Computed values

r2SCAN+rVV10 predicts that bis(cyclopentadienyl)dimethylhafnium adsorbed on a full inhibitor layer of butanal (bound by butanal → C4H7O* + ½ H2; 4.0 per nm²) on bare W(110) slab (1.48 nm² cell) (remark: not checked against measurements) has a molecular adsorption energy (negative if bound) of -0.52 eV.